- amorphous InGaZnO4 of low density (4.75 g/cm³), Ga atom (neighbours O at 1.84, 1.86 and 1.87 Å; H at 1.57 Å; nearest metal Zn at 3.14 Å; 1.57 Å from the defect) at an O vacancy holding one H (charge -1; as H on metal; the missing O was bonded to 2 In, 1 Ga and 1 Zn; nearest metals Zn at 2.1 Å, Ga at 2.2 Å, In at 2.6 Å, Ga at 3.2 Å and In at 3.2 Å): r2SCAN ΔSCF (remark: not checked against measurements; a learned potential made the glass; it may ionize in a larger cell; metals trap two of the electrons, and in HSE06 such forms are almost never as stable as charge +1; includes a lasting rearrangement of the glass; without the cell's charged background, about 0.2 eV higher per unit of positive charge) core-electron binding energy shift ΔCEBE of Ga 2p from the Ga mean in the defect-free film -0.23 eV